DFT results

In9Au4Tb11 (Cmmm, #65) by r2SCAN → density 9.79 g/cm³, ΔE vs. competing phases -2 meV/atom, density of states at the Fermi level 0.56 per eV per atom
VMn2Ge (Fm-3m, #225) by r2SCAN → density 6.95 g/cm³, ΔE vs. competing phases 1 meV/atom, cohesive energy per atom 3.99 eV per atom, density of states at the Fermi level 0.24 per eV per atom
Ca3SbN (Pm-3m, #221) by r2SCAN+rVV10 → density 3.77 g/cm³, ΔE vs. competing phases -136 meV/atom, cohesive energy per atom 4.18 eV per atom
La2CCl (R-3m) by r2SCAN → density 5.71 g/cm³, ΔE vs. competing phases -39 meV/atom, cohesive energy per atom 5.45 eV per atom, density of states at the Fermi level 0.41 per eV per atom
ZnNbTi2 (P4/mmm, #123) by r2SCAN → density 6.28 g/cm³, ΔE vs. competing phases 25 meV/atom, cohesive energy per atom 4.43 eV per atom, density of states at the Fermi level 0.76 per eV per atom
AgCo6La12 (Im-3, #204) by r2SCAN → density 6.73 g/cm³, ΔE vs. competing phases 61 meV/atom, cohesive energy per atom 4.15 eV per atom, density of states at the Fermi level 0.90 per eV per atom
ZnTi3C2 MAX phase by r2SCAN → density 5.14 g/cm³, ΔE vs. competing phases 30 meV/atom, cohesive energy per atom 5.89 eV per atom, density of states at the Fermi level 0.33 per eV per atom
WTa3Ti2 (P-1, #2) by r2SCAN → density 13.15 g/cm³, ΔE vs. competing phases 35 meV/atom, cohesive energy per atom 6.87 eV per atom, density of states at the Fermi level 1.15 per eV per atom
In2GeTe (I-42d, #122) by r2SCAN → density 5.45 g/cm³, ΔE vs. competing phases -12 meV/atom, cohesive energy per atom 2.98 eV per atom
Ni2Ca6Li (Immm, #71) by r2SCAN → density 2.25 g/cm³, ΔE vs. competing phases 34 meV/atom, cohesive energy per atom 2.63 eV per atom, density of states at the Fermi level 0.70 per eV per atom
VNi (P4/mmm) by r2SCAN → density 7.86 g/cm³, ΔE vs. competing phases 22 meV/atom, cohesive energy per atom 4.84 eV per atom, density of states at the Fermi level 0.86 per eV per atom
Ga2Cu13 (P-1, #2) by r2SCAN → density 9.03 g/cm³, ΔE vs. competing phases 13 meV/atom, cohesive energy per atom 3.80 eV per atom, density of states at the Fermi level 0.285 per eV per atom
Sn2Fe2Sr2N (C2/m, #12) by r2SCAN → density 5.70 g/cm³, ΔE vs. competing phases 69 meV/atom, cohesive energy per atom 3.93 eV per atom, density of states at the Fermi level 0.36 per eV per atom
Co6Fe5Mn (Immm, #71) by r2SCAN → density 8.27 g/cm³, ΔE vs. competing phases -5 meV/atom, cohesive energy per atom 4.81 eV per atom, density of states at the Fermi level 0.18 per eV per atom
angelellite (Fe4O11As2) by r2SCAN+U → density 4.77 g/cm³, ΔE vs. competing phases -2 meV/atom [expt.: density 4.87 g/cm³ (angelellite)]
AlCsS2 (C2/c, #15) by r2SCAN → density 2.97 g/cm³, ΔE vs. competing phases -79 meV/atom, cohesive energy per atom 4.10 eV per atom
WNa4O5 (P-1, #2) by r2SCAN → density 4.98 g/cm³, ΔE vs. competing phases -131 meV/atom, cohesive energy per atom 4.82 eV per atom
CuYTe2 (P3m1, #156) by r2SCAN → density 6.00 g/cm³, ΔE vs. competing phases 31 meV/atom, cohesive energy per atom 4.20 eV per atom
silver metaantimonate (AgSbO3) (C2/m, #12) by r2SCAN → density 6.52 g/cm³, cohesive energy per atom 3.93 eV per atom
lithium hexafluorostannate (Li2SnF6) (P-31m, #162) by r2SCAN+rVV10 → density 4.35 g/cm³, ΔE vs. competing phases -82 meV/atom, cohesive energy per atom 4.37 eV per atom
EuCu2O4 (I41/a) by r2SCAN → density 7.20 g/cm³, ΔE vs. competing phases -67 meV/atom, cohesive energy per atom 4.69 eV per atom, density of states at the Fermi level 0.50 per eV per atom
Ga2CuLi6 (R-3m, #166) by r2SCAN → density 3.12 g/cm³, ΔE vs. competing phases 26 meV/atom, cohesive energy per atom 2.31 eV per atom, density of states at the Fermi level 0.36 per eV per atom
O'3-NaNiO2 (C2/m) by r2SCAN+U → density 4.80 g/cm³ [expt.: density 4.72 g/cm³ (monoclinic low-temperature form)]
MnNi2Te3 (P21/m, #11) by r2SCAN → density 6.58 g/cm³, ΔE vs. competing phases 47 meV/atom, cohesive energy per atom 3.51 eV per atom, density of states at the Fermi level 0.64 per eV per atom
spinel cadmium thiochromite (Fd-3m, #227) by r2SCAN → density 4.21 g/cm³, ΔE vs. competing phases -38 meV/atom, cohesive energy per atom 3.85 eV per atom [expt.: density 4.23 g/cm³ (spinel)]
La2PbBr2 (R-3m, #166) by r2SCAN+rVV10 → density 5.95 g/cm³, ΔE vs. competing phases 16 meV/atom, cohesive energy per atom 4.49 eV per atom
Hf2BN (Cmcm) by r2SCAN → density 12.92 g/cm³, ΔE vs. competing phases 62 meV/atom, cohesive energy per atom 7.32 eV per atom, density of states at the Fermi level 0.24 per eV per atom
In2GeSb2 (C2/m, #12) by r2SCAN+rVV10 → density 6.67 g/cm³, ΔE vs. competing phases 278 meV/atom, cohesive energy per atom 2.87 eV per atom, density of states at the Fermi level 0.45 per eV per atom
Fe21O23 (P1) by r2SCAN+U → density 5.56 g/cm³, ΔE vs. competing phases 42 meV/atom
GaMgF5 (C2/c, #15) by r2SCAN+rVV10 → density 3.87 g/cm³, ΔE vs. competing phases 71 meV/atom, cohesive energy per atom 4.60 eV per atom
TiGeF6 (Fm-3m, #225) by r2SCAN → density 2.83 g/cm³, ΔE vs. competing phases 51 meV/atom, cohesive energy per atom 4.76 eV per atom
CaB2C6 (Fmm2, #42) by r2SCAN → density 2.16 g/cm³, ΔE vs. competing phases 48 meV/atom